When hexagonal Ga<sub>4</sub>TeSe<sub>3</sub> (P6<sub>3</sub>mc, hexagonal) (for T = 300 K) is calculated with r2SCAN+rVV10, the median heat-carrier MFP is 110 nm, the median speed of heat-carrying phonons is 2.0 km s⁻¹ and the median τ of heat-carrying phonons is 40 ps.
When orthorhombic lead uranium oxide (PbUO<sub>4</sub>) (Pbcm, orthorhombic) (for T = 300 K) is calculated with r2SCAN meta-GGA, the median heat-carrier MFP is 1.9 nm, the median speed of heat-carrying phonons is 1.7 km s⁻¹ and the median τ of heat-carrying phonons is 1.3 ps.
We ran r2SCAN+rVV10 on MnZrTe3 (P21/m) (at 600 K) and found that its median heat-carrier MFP is 11 nm, its median speed of heat-carrying phonons is 1.9 km s⁻¹ and its median τ of heat-carrying phonons is 5.0 ps.
We ran r2SCAN meta-GGA on orthorhombic cesium nickel sulfide (Cs<sub>2</sub>Ni<sub>3</sub>S<sub>4</sub>) (Fmmm, orthorhombic) (for T = 600 K) and found that its median heat-carrier MFP is 4.8 nm, its median speed of heat-carrying phonons is 2.0 km s⁻¹ and its median τ of heat-carrying phonons is 2.6 ps.